crystal	space group	case	method	remark	result
ScInAl2N4	C2/m	(010) surface, 7.6 Å film	TM	doubtful: the gap is so narrow that the bands may be crossed or inverted	calculated smallest valence-to-conduction band gap at the same k-point 0.081 eV
Ge4SSeTe2	R3m	neutral Te vacancy defect (site 1 of 2), 32-atom supercell, referenced to the pure elements	AM05	doubtful: it includes the strain energy of another functional's geometry	formation energy 2.5 eV
SrAu2SiSe4(0 1 0) slab	I222	15.4 Å slab	HISS	-	calculated band gap 2.4 eV
InGa2N2As	P3m1	-	vdW-DF3-opt2	-	calculated energy gap between occupied and unoccupied states 0.000 eV
Ag7In3	C2/m	(100) surface, 14.6 Å film	r2SCAN	doubtful	near-Fermi-level density of states (DOS, window half-width ≈ 0.2 eV) 0.340 states/eV per atom
ScZrTaO6(1 0 0) slab	P4_2nm	4.8 Å slab	HISS+SOC	doubtful: it includes the strain energy of another functional's geometry	specific surface energy 1.3 J/m2
Sc3Ir2Ni(1 0 1) slab	P4/mmm	9.0 Å slab	vdW-DF-cx	-	specific surface energy 2.6 J/m2
CrNi4	I4/m	-	optB88-vdW	-	near-Fermi-level density of states (DOS, window half-width ≈ 0.2 eV) 1.230 states/eV per atom